Calculations on Pr2Cu2Cd in C2/m, No. 12 with r2SCAN yield a shear modulus μ of 18 GPa and a Young modulus of 48 GPa.